First-principles data

- (113) tetragonal TiCuSiAs surface (P4/nmm, no. 129): DFT (r2SCAN) specific surface energy 1.38 J/m2
- (10-11) rhombohedral Rb2HfTe3O12 surface (R-3m, no. 166): DFT (r2SCAN) specific surface energy 0.94 J/m2
- (131) orthorhombic La3GaO6 surface (Cmc21, no. 36): DFT (r2SCAN) specific surface energy 1.09 J/m2
- (111) tetragonal ZrCuSiAs surface (P4/nmm, no. 129): DFT (r2SCAN) specific surface energy 1.51 J/m2
- (10-11) hexagonal VB2 surface: DFT (r2SCAN) specific surface energy 2.15 J/m2
- (103) tetragonal ZrCuGe2 surface (P4/nmm, no. 129): DFT (r2SCAN) specific surface energy 1.53 J/m2
- Hf3Rh2C2 (I4/mmm), (112) surface: DFT (r2SCAN) specific surface energy 2.29 J/m2
- (0001) hexagonal Y5Pb3 surface (P63/mcm, no. 193): DFT (r2SCAN) specific surface energy 0.97 J/m2